1. MgO [Fm-3m], Ga on Mg's site next to a vacancy of Mg, charge 0, spin 1/2, about Cs symmetry, nucleus: O with 6 Mg at 2.08 to 2.14 Å, 2.94 Å from the atom with the most spin, mean of 2 alike: HSE06 hybrid DFT (remark: HSE06, which gave the structure, may spread the hole too far) isotropic ¹⁷O hyperfine coupling a -2.13 MHz, axial ¹⁷O hyperfine coupling b (A∥ = a + 2b) -4.88 MHz, quadrupole coupling eQVzz/h of ¹⁷O -0.68 MHz, field-gradient asymmetry η 0.59, net spin on the atom (in its Voronoi cell) 0.027 electrons, net s spin on the atom (in its PAW sphere) 0.001 electrons
2. subsurface P_i in WSi2(112) (tetragonal, Si termination), P in its lowest-energy position at depths up to 2.15 Å, 1.2 atoms nm⁻²: RPBE on rescaled rev-vdW-DF2 geometries (remark: the same calculation in rev-vdW-DF2 missed its lab check on pure metals; a host atom moved far off its site; metastable, as a structure with a displaced host atom lies over 1 eV lower) absorption energy (P taken from gaseous PH3 minus 3/2 H2, negative if exothermic) 3.80 eV, energy relative to P on the surface 4.54 eV
3. theta-Al2O3, H in an interstitial position neighboring H in an interstitial position, spin-1/2 center with charge -1 and roughly C1 symmetry: HSE06 hybrid DFT (remark: this charge is never the stable one) net spin on all the Al atoms 0.07 electrons, net spin on all the H atoms 0.52 electrons, net spin on all the O atoms 0.41 electrons
4. the reaction AlHI* → AlI* + H* on Al/Cu-terminated η2-CuAl(001) (axes b < c < a): harmonic transition-state theory on rev-vdW-DF2 (remark: this method missed its lab check on barriers) log10 of the forward rate constant in s⁻¹ (200 °C) 6.7, log10 of the forward rate constant in s⁻¹ (300 °C) 7.9, log10 of the forward rate constant in s⁻¹ (400 °C) 8.8, log10 of the backward rate constant in s⁻¹ (300 °C, per site at unit coverages) 8.7